Q: What does r²SCAN+rVV10 give for MnPt3Te8 [#166]?
A: The μ0M is 0.12 T and the spin polarization at the Fermi level is 25 %.

Q: What does r2SCAN meta-GGA give for YScAg [#107]?
A: The μ0M is 0.24 T and the spin polarization at the Fermi level is 20 %.

Task: estimate the r2SCAN meta-GGA result for Sr2La6Cu3IrO16 [#12].
Answer: μ0M 0.061 T

Task: estimate the r2SCAN meta-GGA result for MnPdPt2 [#123].
Answer: μ0M 0.93 T and spin polarization at the Fermi level 1 %

Task: estimate the r²SCAN+rVV10 result for C18H18Eu2N2O22 [#2].
Answer: μ0M 0.23 T

Task: estimate the r2SCAN meta-GGA result for Pu3Ir4P4 [#71].
Answer: μ0M 0.32 T and spin polarization at the Fermi level 41 %

Q: What does r2SCAN meta-GGA give for MgCrPaO6 [C2]?
A: The μ0M is 0.11 T.

Task: estimate the r2SCAN meta-GGA result for CsAg2CeF8 [#97].
Answer: μ0M 0.056 T and spin polarization at the Fermi level -100 %

Q: What does r2SCAN meta-GGA give for Sr2AgPtO6 [#14]?
A: The μ0M is 0.26 T and the spin polarization at the Fermi level is -100 %.

Task: estimate the r2SCAN meta-GGA result for Ba8MgIn2 [#71].
Answer: μ0M 0.047 T and spin polarization at the Fermi level 45 %

Task: estimate the r2SCAN meta-GGA result for EuMgGa3 [#119].
Answer: μ0M 0.78 T and spin polarization at the Fermi level 22 %

Task: estimate the r²SCAN+rVV10 result for Rb3YU2S6 [C2/m].
Answer: μ0M 0.21 T and spin polarization at the Fermi level 100 %